First-principles data

With r2SCAN+rVV10, we obtain for H$_2$/Si(100)-p(2×2), clean surface with buckled dimers (molecular adsorption, coverage 0.85 nm⁻²) a deformation energy of the substrate of 0.00 eV, an adsorbate contribution to the deformation energy of 0.00 eV, an interaction energy of the strained adsorbate and surface in the distortion/interaction analysis of -0.06 eV, a nonlocal correlation contribution to the adsorption energy (dispersion) of -0.03 eV, a ΔE$_{ZPE}$ on adsorption of 0.03 eV and a highest adsorbate harmonic frequency of 4368 1/cm.
Calculations on an isolated pair of neutral B and S atoms (lowest electronic state found, classical scattering by the repulsive part of the potential, by centre-of-mass energy) with scalar-relativistic CCSD(T) (remark: not checked against measurements) yield a MTCS at 100 eV of 1.88 Å², a MTCS at 300 eV of 0.908 Å², a MTCS at 1000 eV of 0.364 Å² and a MTCS at 3000 eV of 0.130 Å².
Calculations on dissociative electron ionisation of an isolated ScCl$_2$(NCO) molecule into ScCl(NCO)⁺, atomic chlorine and 2 outgoing electrons with PBE0-D3(BJ)//ωB97X-D3(BJ) (remark: not checked against measurements) yield a thermochemical onset at 0 K of 12.04 eV.
Calculations on a Ge-for-Hf substitution in triclinic HfZrO$_4$ (P-1, #2) (atomically ordered alloy) with r2SCAN yield a shortest Ge–O separation, defect charge -2 of 1.95 angstrom and a distance of the Ge atom from the lattice site, charge -2 of 0.25 angstrom.